DFT results

LaCu4AsP2 [No. 129] by DFT (r2SCAN) -> ρ 6.90 g cm⁻³, decomposition energy (negative if stable) 39 meV atom⁻¹, cohesive energy 4.17 eV/atom, density of states at the Fermi energy 0.15 per eV per atom
Mn2FeCr3O8 [R-3m] by r2SCAN+U -> ρ 4.91 g cm⁻³, decomposition energy (negative if stable) 3 meV atom⁻¹
Sn2(BF4)F3 [No. 14] by r2SCAN+rVV10 -> net spin moment 0.00 μ_B/atom
Li24FeNb7O32 [No. 160] by DFT (r2SCAN) (remark: the magnetic order is undecided) -> net spin moment 0.05 μ_B/atom
YIn3S6 [No. 11] by r2SCAN+rVV10 -> mean linear thermal expansion coefficient at 300 K within the full quasi-harmonic approximation (r2SCAN) 12.2 ppm/K, absolute ratio of negative- to positive-Grüneisen mode contributions to thermal expansion at 300 K, calculated with r²SCAN 0.00 %
LiAlTiO4 [No. 95] by hybrid DFT (HSE06) -> computed smallest direct gap 4.74 eV
Fe4Pd5 [No. 139], (211)-oriented surface by DFT (r2SCAN) -> γ_surf 1.82 J m⁻²
BeZnSi2As4 [No. 82] by hybrid DFT (HSE06) -> ΔEf -0.27 eV/atom
kesterite-type Cu2ZnSnS4, element: Sn by r2SCAN-L -> change of ¹¹⁹Sn's mean shielding with volume -3.23 ppm per %, largest span of ¹¹⁹Sn's shielding 53 ppm
As4Te3S3 [No. 26] by r2SCAN+rVV10 -> ΔEf 0.00 eV/atom
AgCuS [No. 62] by DFT (r2SCAN) -> ρ 6.33 g cm⁻³, decomposition energy (negative if stable) 17 meV atom⁻¹, cohesive energy 3.42 eV/atom; vs measured: AgCuS (stromeyerite, Cmcm): density = 6.26 g/cm³
chalcopyrite ZnSiAs2 by DFT (r2SCAN) -> K0 77 GPa
Ti3Hg3O [No. 227], (110)-oriented surface by r2SCAN+rVV10 (remark: perhaps lowered by a distortion) -> γ_surf 0.88 J m⁻²
Li2Cu3Ga [R-3m], (02-21) surface by DFT-PBEsol -> electron work function 3.97 eV
Hf32C16O [No. 166], NSP calculation by DFT (r2SCAN) -> volume per atom 16.0 Å³ per atom
PdAu2Zn [No. 139] by DFT (r2SCAN) -> computed band gap Eg 0.00 eV